DFT results

Within PBEsol+DMFT, Mn3AsCl2Br (Pm) (-0.5% biaxial strain in the (010) plane) is found to have a theoretical band gap of 1.34 eV.